First-principles data

HCl-assisted H$_2$O$_2$ oxidation of the Si-Si bond of the Si model cluster Si(OH)$_3$-SiH$_3$ in aqueous solution, 3 further explicit waters, etchant at 1 mol/L, its parts already together, multistep oxidation; ωB97M-V/C-PCM//B3LYP-D4 (remark: this method missed its lab check); Gibbs free energy of the product complex relative to the separated reactants at 25 °C: -544.7 kJ/mol
Rh(CH$_2$CHCH$_2$)(CO)$_2$_ad → Rh(CH$_2$CHCH)(CO)$_2$_ad + H_ad on RhSi(011) (MnP-type, Si-terminated, axes b < a < c); harmonic transition-state theory on rev-vdW-DF2 (remark: this method missed its lab check on barriers; a lower path, on which other bonds change too, may exist); log10 k$_f$(200 °C) in s⁻¹: 1.0; log10 k$_f$(300 °C) in s⁻¹: 3.3; log10 k$_f$(400 °C) in s⁻¹: 4.9; 300 °C reverse rate constant per site at unit coverages, log10(k/s⁻¹): 2.1; log10 of the reaction probability per gas-surface collision at 300 °C: 0.0
MFM capacitor at 0 V (ferroelectric: Pca21 Hf$_{0.5}$Zr$_{0.5}$O$_2$ (111), both electrodes: Ir (111)), 8 cation planes thick, ordered alloy, fcc Ir strained to fit the film, abrupt single-domain model, polarization counted from cubic fluorite; RPBE on r²SCAN+rVV10 geometries (remark: the same calculation in r2SCAN+rVV10 missed its lab check; includes any change in the interface's bonding); electron barrier with polarization pointing away from the electrode minus that with it pointing toward the electrode: -0.13 eV
amorphous InGaZnO4 of low density (5.53 g/cm³), Ga atom (bonded to 4 O; 3.21 Å from the defect) at an O vacancy (charge +2; the missing O was bonded to 2 In and 1 Ga; nearest metals In at 2.1 Å, In at 2.5 Å, Ga at 2.6 Å, Ga at 3.2 Å and Zn at 3.6 Å); HSE06 on r²SCAN geometries (remark: such values missed their lab check; a learned potential made the glass; includes a lasting rearrangement of the glass); ⁷¹Ga quadrupole coupling C_Q (eQV_zz/h): 22.2 MHz
an O vacancy near the interface of HfO2/SiO2 on Si0.75Ge0.25(001) strained to Si, 2.2 Å into the amorphous SiO2 from interface 1, the upper (001) face of Si0.75Ge0.25 against SiO2, at a site bonded to 2 Si; HSE06 (remark: one site in one model; this method missed its lab check); isotropic hyperfine coupling constant A$_{iso}$ of the 29Si nucleus with the most spin density, charge state +1: -1281.5 MHz
bond scission of adsorbed CF$_3$CHO that gives CF$_3$CO* and H* on rhodium (111); RPBE//rev-vdW-DF2; activation energy (E$_a$) relative to the adsorbed reactant state: 0.24 eV; energy of the activated complex relative to the reactant in the gas phase: 0.08 eV
SF$_6$ on a Si(100)-(2×1) slab whose dimers each hold one NH$_2$ and one H, with all NH$_2$ on the same side of the row, coverage 0.85 per nm², intact; r²SCAN+rVV10 (remark: at best metastable, as a reacted form is lower in r2SCAN+rVV10); shortest nonbonded F···H distance between adsorbate F and surface H: 2.35 Å; maximum change in S–F bond length upon adsorption: -0.005 Å
h-BN-like layered hexagonal GaN (layers held flat), stress-free; r²SCAN+rVV10; mean atomic charge of Ga from Bader analysis: 1.71 e; mean atomic charge of N from Bader analysis: -1.71 e